Crystal, Space group, Method, Remark, Maximum zone-center phonon frequency (no LO-TO splitting) [1/cm]
dipotassium tetratungstate (K₂W₄O₁₃), "P6, No. 168", r2SCAN, without LO-TO splitting, 991
defect chalcopyrite zinc gallium sulfide, -, r2SCAN, without LO-TO splitting, 365